DFT results

1. Ga$_{4}$AlP$_{4}$As in R3m, no. 160, (11-20)-oriented surface, 3.9-Å-thick slab: WC (remark: doubtful: it includes the strain energy of another functional's geometry) surface formation energy 0.70 J m-2
2. MoSTe in Cm, no. 8, freestanding sheet, 2-layer stack: LDA conduction band minimum below the vacuum level 4.18 eV
3. AlCu intermetallic in C2/m, no. 12, (100)-oriented surface, 12.9-Å-thick slab: LDA vacuum work function 4.68 eV
4. LaNi$_{2}$Ge$_{2}$ (lanthanum nickel germanide) in I4/mmm, no. 139, (100)-oriented surface, 8.3-Å-thick slab: PBEsol mean nearest-neighbor separation 2.447 Å, film thickness t from the outermost nuclear positions 6.598 Å, min. internuclear distance 2.314 Å
5. TiNbP$_{2}$ (titanium niobium phosphide) in Imm2, no. 44, (100)-oriented surface, 8.3-Å-thick slab: rev-vdW-DF2 electronic density of states near the Fermi level (within about 0.2 eV) 0.907 states/eV per atom
6. CuS in Cmcm: PBE electronic density of states near the Fermi level (within about 0.4 eV) 0.297 states/eV per atom
7. MoSSe in P-6m2, no. 187, neutral H in an interstitial position, 24-atom cell, chemical potentials of the pure elements: PBE+D3(BJ) E$_{form}$ 0.90 eV
8. Al$_{2}$Cu intermetallic, (100)-oriented film, t ≈ 9 Å, outermost Al atoms replaced with Ir: r2SCAN calculated band gap 0.00 eV
9. α-MgH$_{2}$, (100)-oriented surface, 6.7-Å-thick slab: HSE06 conduction band minimum below the vacuum level 2.39 eV
10. orthorhombic Ni$_{2}$Ge, (001)-oriented surface, 14.5-Å-thick slab: PBE mean nearest-neighbor separation 2.394 Å, film thickness t from the outermost nuclear positions 13.30 Å, min. internuclear distance 2.256 Å
11. AgCrS$_{2}$ (silver chromium sulfide) in R3m, no. 160, (11-20)-oriented surface, 5.2-Å-thick slab: PBE vacuum work function 4.96 eV
12. orthorhombic Ti3MoCN (010) in No. 44, 8.4 Å film: PBEsol mean nearest-neighbor separation 2.024 Å, film thickness t from the outermost nuclear positions 6.576 Å, min. internuclear distance 1.980 Å
13. Bi$_{2}$Sb$_{4}$Se$_{3}$Te$_{6}$ in C2/m, no. 12: PET-OMat-S+D3(BJ) (machine-learned potential) formation energy -0.23 eV atom⁻¹
14. trigonal WVS3Se in No. 156, Bi_V center, 1 in 4: r2SCAN+rVV10 (remark: doubtful: it includes the strain energy of another functional's geometry) substitution energy 5.32 eV
15. HfTiS4 in P2/m, sheet, 2 layers: r2SCAN+D3(BJ) E$_{vac}$ − E$_{VBM}$ 6.38 eV
16. BN, Si substituting for B in a sheet, 1 in 16: HSE06 (remark: doubtful) conduction band minimum below the vacuum level 2.40 eV
17. CsTlClBr in P4mm, no. 99, (110)-oriented surface, 10.3-Å-thick slab: HSE06@PBE calculated band gap 3.96 eV
18. Ga$_{2}$BiSe$_{4}$ (gallium bismuth selenide) in P4/nnc, no. 126, Ga-site Al (site 1 of 2), 1 of 8 replaced: SevenNet-0+D3(BJ) (machine-learned potential) substitution energy -0.64 eV
19. HfVS4 in P2/m, sheet, 1 layer: PBE+D3(BJ) cleavage energy E$_{cl}$ 0.50 J m-2
20. ordered In$_{0.75}$Al$_{0.25}$N in Pm, no. 6, neutral missing In atom (site 2 of 3), 32-atom host supercell: HSE06@PBE calculated widest gap in the density of states around E$_{F}$ 0.527 eV, calculated HOMO-LUMO energy gap ΔE$_{HL}$ 0.527 eV, M$_{tot}$ per cell 3 Bohr magnetons, largest local magnetic moment (spin contribution) 0.239 Bohr magnetons
21. CuZr2 in I4/mmm, (001) surface, 5.5 Å film: EAM (force field) surface formation energy 1.30 J m-2
22. Ge$_{2}$Si$_{3}$C$_{3}$Sn$_{2}$ in P3m1, no. 156, Sn-site As (3-fold site), 1 of 6 replaced: r2SCAN unit-cell parameter a 3.588 Å, c-axis length 14.89 Å, average nearest-neighbor distance at the 3-coordinate dopant site 2.067 Å, lattice volume change on a per-atom basis -1.014 %
23. ordered GaAs$_{0.75}$P$_{0.25}$ in P-43m, no. 215: MACE-MPA-0 (machine-learned potential) mean atomic volume 22.9 Å³ per atom
24. Na$_{4}$AgAu$_{3}$Te$_{2}$Se$_{2}$ in Fmm2, no. 42: PBEsol highest Γ-point phonon frequency of the simulation cell 177.3 1/cm